Compound, Case, Theory, Remark, Fermi-level-independent charge state within the band gap of Si [e]
"threefold-coordinated Si atom with one dangling bond and three O neighbours, near the interface between SiO₂ and Si(001)", 3.1 Å into the a-SiO₂ from interface 1, r²SCAN, one site in one model; shallow levels aren't counted, 0.00
an O vacancy with added F near the interface of HfO2 on Si(001), "0.3 Å into the amorphous HfO2 from interface 1, the upper (001) face of Si against HfO2", HISS, one site in one model; shallow levels aren't counted, 1
V_O near an interface of HfO₂/SiO₂/Si(001), "1.6 Å into the amorphous SiO2 from interface 2, the first interface of SiO2 with HfO2, at a site bonded to 2 Si", TASK, one site in one model; shallow levels aren't counted, 0.00
N dangling bond (backed by three Si) near the interface of Si3N4 on Si(111), 5.1 Å into the a-Si₃N₄ from interface 1, HISS, one site in one model; shallow levels aren't counted, -1
a Si dangling bond (backed by two N and one O) near the interface of Si4O5N2 on Si(001), 4.1 Å into the amorphous Si4O5N2 from interface 1, HSE, one site in one model; shallow levels aren't counted, 0.00